First-principles data

formula	system	method	remark	log₁₀ of the upper-bound high-pressure-limit rate coefficient in s⁻¹ at 200 °C
gas-phase reaction SiF4(py) → SiF4 + pyridine	py: pyridine	a collision-limit estimate on r2SCAN-D4//PBE0-D3(BJ)	not checked against measurements	12.9